Computed values

| compound | system | functional | remark | energy of the transition state less that on the clean surface, both relative to the gas [eV] |
|---|---|---|---|---|
| the reaction CH3OH* → CH3O* + H* on Ru(0001) precovered with 1.9 (EtCp) per nm² | 1.59 nm² cell | rev-vdW-DF2 | this method missed its lab check on clean surfaces' barriers; it binds differently on the clean surface; the clean surface's cell may differ in width | 0.07 |
| reaction Mo(CH2CHCH2)Cp(CO)2* → MoCp(CO)2* + CH2CHCH2* on Mo(110) precovered with 1.1 (Cp) per nm² | 1.75 nm² of surface per periodic cell | rev-vdW-DF2 | this method missed its lab check on clean surfaces' barriers; the saddle has no imaginary mode on a rigid slab; the clean surface's value is doubtful | 0.00 |